Simulation summary

YCuSi3 (P2/m); r²SCAN; nearest neighbours (Cu–Si) 2.30 Å; nearest neighbours (Si–Si) 2.33 Å; nearest neighbours (Y–Si) 2.97 Å
CaO8P2Rb3 (C2/m, no. 12); r²SCAN; nearest neighbours (P–O) 1.54 Å; nearest neighbours (Ca–O) 2.33 Å; nearest neighbours (Rb–O) 2.77 Å
Ir3La8PTe3 (R-3m, no. 166); r²SCAN+rVV10; nearest neighbours (La–Ir) 2.90 Å; nearest neighbours (La–P) 2.98 Å; nearest neighbours (La–Te) 3.28 Å
Mn3S8Y3 (R-3m, no. 166); r²SCAN; nearest neighbours (Mn–S) 2.40 Å; nearest neighbours (Y–S) 2.69 Å
Cu2Pd4Pt3 (C2/m, no. 12); r²SCAN; nearest neighbours (Pd–Cu) 2.60 Å; nearest neighbours (Pt–Pt) 2.68 Å; nearest neighbours (Pd–Pt) 2.71 Å
Np2N3 (Ia-3); r²SCAN; nearest neighbours (Np–N) 2.26 Å
Ba2Pd6SnAs (R-3m); r²SCAN; nearest neighbours (Pd–As) 2.44 Å; nearest neighbours (Pd–Sn) 2.62 Å; nearest neighbours (Ba–Pd) 3.31 Å
BaAg2Si2 (I4/mmm); r²SCAN; nearest neighbours (Si–Si) 2.37 Å; nearest neighbours (Ag–Si) 2.69 Å; nearest neighbours (Ba–Si) 3.45 Å
ScZr3Sn (P-1); r²SCAN; nearest neighbours (Zr–Zr) 3.03 Å; nearest neighbours (Sc–Sc) 3.05 Å; nearest neighbours (Zr–Sn) 3.07 Å
C22H27Cl2NSn (C2, no. 5); r²SCAN+rVV10; nearest neighbours (H–C) 1.08 Å; nearest neighbours (C–C) 1.39 Å; nearest neighbours (N–C) 1.49 Å; nearest neighbours (Sn–C) 2.15 Å; nearest neighbours (H–Cl) 2.55 Å
GaGe5Mn6Y (P-6m2, no. 187); r²SCAN; nearest neighbours (Ge–Ge) 2.51 Å; nearest neighbours (Mn–Ga) 2.56 Å; nearest neighbours (Mn–Ge) 2.56 Å; nearest neighbours (Y–Ge) 2.86 Å
B3H3O14Zn8 (R32, no. 155); r²SCAN; nearest neighbours (H–O) 0.95 Å; nearest neighbours (B–O) 1.37 Å; nearest neighbours (Zn–O) 1.93 Å